DFT results

r2SCAN-L predicts that the Au-Cu compound Au2Cu3 (I4/mmm) (under 3 GPa) has a cell volume per atom of 14.0 Å^3/atom.